DFT results

Task: estimate the DFT-r2SCAN result for Cu4TiTe4 (P-42m).
Answer: cell volume per atom 24.2 Å³/atom

Task: estimate the DFT-r2SCAN result for YRu (Pm-3m).
Answer: density 8.09 g/cm³, formation energy ΔEcp relative to the most competing phases 32 meV/atom, E_coh per atom 5.50 eV/atom and density of states at the Fermi level 0.60 per eV per atom